{"formula": "α-aluminium oxide", "case": "lanthanum substituting for aluminum", "xc": "r2SCAN with HSE06 band edges", "highest stable charge q [e]": 1, "lowest stable charge state [e]": 0.00}
{"formula": "aminated monoclinic HfO2(001), with 3.8 bridging NH2 and 3.8 bridging OH per nm²", "case": "etch step *Hf + *NH2 + HF(g) + HF(g) → *Hf-F + HF(g) + NH3(g) (HF turning NH2 into NH3, with a second HF as the proton's relay), 1.06 nm² cell", "xc": "HSE06-D3(BJ)//r2SCAN+rVV10", "remark": "not checked against measurements; the surface is metastable, as it has a lower form", "reaction energy from the separated reactants to the separated products [eV]": -0.21, "energy of the separated products relative to the separated reactants, at the most favourable site found [eV]": -0.94}
{"formula": "NH/RuAl(110), Al/Ru-terminated surface", "case": "slab cell with a surface area of 1.01 nm²", "xc": "rev-vdW-DF2", "electron work function at a surface coverage of 12.8 nm⁻² [eV]": 3.04, "mean Bader charge per adsorbate at 12.8 per nm² [e]": -1.07}
{"formula": "In-Ga-O in the amorphous phase (In:Ga at. ratio 1:1)", "case": "O atom (bonded to 3 In and 1 Ga; 2.97 Å from the defect) at an O vacancy (charge 0; the missing O was bonded to 1 In and 2 Ga; nearest metals Ga at 1.4 Å, Ga at 1.6 Å, In at 2.6 Å, In at 3.8 Å and In at 3.9 Å)", "xc": "r2SCAN", "remark": "such values missed their lab check; a learned potential made the glass", "¹⁷O NMR quadrupolar coupling parameter C_Q [MHz]": 2.33, "quadrupolar asymmetry parameter ηQ": 0.76}
{"formula": "nucleophilic cleavage of the Si–O bond of Si(OH)3–OTi(OH)3, a molecular model of titanium silicate, by the F⁻ ion in water", "case": "plus 3 explicit H2O, etchant conc. 1 M, proceeding associatively", "xc": "ωB97M-V/SMD//B3LYP-D4", "remark": "this method missed its lab check; the change with temperature is unreliable; the metal has fewer neighbors than in many solids, so may react far more easily than its film; the metal may hold too few waters; forms with a further bridge, which can be much lower, were left out", "Δ‡G at 80 °C (greatest increase from the reactants or any preceding local minimum) [kJ mol⁻¹]": 51.4, "log10 k (Eyring, per bond, k in s⁻¹, 80 °C, 1 M etchant)": 5.3}
{"formula": "β-Si3N4(0001) with mixed OH/NH termination (6.0 and 6.0 groups per nm², respectively)", "case": "reaction O-H* + RuO4 → O-RuO3(OH)*, in-plane cell area 1.50 nm²", "xc": "r2SCAN+rVV10", "remark": "the slab has a lower form", "H–O separation at the saddle point for the bond that forms [angstrom]": 1.08, "Ru–O separation at the saddle point for the bond that forms [angstrom]": 2.34, "dTS(O–H) of the bond cleaved in the reaction [angstrom]": 1.39, "lower bound on the imaginary frequency of the transition state [cm⁻¹]": 502, "zero-point energy difference between the transition state and the separated reactants [eV]": -0.08}
{"formula": "surface reaction SiCl2* → SiCl* + Cl* on the Si-terminated MnP-type RhSi(011) surface (axes b < a < c)", "xc": "r2SCAN+rVV10//rev-vdW-DF2", "remark": "the same calculation in rev-vdW-DF2 missed its lab check", "intrinsic activation energy of the surface step, from the adsorbed reactant [eV]": 0.32, "Ea,app (from the gas-phase reactant) [eV]": -2.79}
{"formula": "amorphous InGaZnO4 with a low mass density of 5.53 g cm⁻³", "case": "In atom (neighbours O at 2.06, 2.06, 2.09, 2.18 and 2.23 Å; nearest metal Zn at 2.89 Å; 3.54 Å from the defect) at an O vacancy holding one H (charge 0; as H on metal; the missing O was bonded to 1 In and 2 Ga; nearest metals Ga at 1.6 Å, In at 2.1 Å, Ga at 2.4 Å, In at 3.5 Å and Zn at 3.5 Å)", "xc": "LAK on r2SCAN geometries", "remark": "a learned potential made the glass; this form is never the stable one in HSE06", "local s spin magnetization inside the PAW sphere [electrons]": 0.001, "p contribution to the atom's net spin in its projector augmented-wave (PAW) sphere [electrons]": 0.003, "d-orbital spin population in the atom's PAW sphere [electrons]": 0.002}
{"formula": "pair of neutral Sc and Ga atoms in vacuum", "case": "lowest-energy state found, with respect to the isolated atoms", "xc": "scalar-relativistic PBE0", "remark": "not checked against measurements", "V(r = 0.5 Å) [eV]": 1164.4, "V(r = 0.6 Å) [eV]": 621.4, "V(r = 0.7 Å) [eV]": 362.3, "V(r = 0.8 Å) [eV]": 226.6, "V(r = 0.9 Å) [eV]": 147.1, "V(r = 1 Å) [eV]": 96.76}
{"formula": "amorphous Ta2O5 with 4.7 OH/nm²", "case": "reaction C4H12NOSi* + H2 → C4H13NOSi + H* at a full inhibitor layer of bis(dimethylamino)dimethylsilane (bound by SiMe2(NMe2)2 + H* → SiC4H12N* + C2H7N; 3.1 per nm²), in-plane cell area 1.27 nm²", "xc": "rev-vdW-DF2//r2SCAN+rVV10", "remark": "r2SCAN+rVV10 missed its lab check on layers' densities and losses; an unconfirmed saddle; one patch of a glass that a learned potential made; the slab has a lower form", "activation barrier relative to the adsorbed state [eV]": 1.66, "apparent barrier (transition state vs. separated reactants) [eV]": 1.62}
{"formula": "the reaction CO2* → CO* + O* on Al/Ni-terminated NiAl(110)", "xc": "r2SCAN+rVV10//rev-vdW-DF2", "remark": "the same calculation in rev-vdW-DF2 missed its lab check", "intrinsic activation energy of the surface step, from the adsorbed reactant [eV]": 0.74, "Ea,app (from the gas-phase reactant) [eV]": -0.15}
{"formula": "C2H4/ScSi(010) (Sc/Si-terminated, axis convention c < a < b)", "xc": "rev-vdW-DF2", "remark": "this method missed its lab check", "adsorbate binding energy (negative = attractive) [eV]": -0.91, "ΔEf [CH4(g)/H2(g) reference] [eV]": 1.44}